DFT results

Within HISS, Pt5Al (P4/mmm) is found to have a calculated VBM–CBM gap of 0.00 eV. SnWS2Se2 (P-3m1) was studied in HSE06 hybrid DFT, where its electronic DOS in a window of about ±0.2 eV centered on the Fermi energy equals 0.157 states/eV per atom.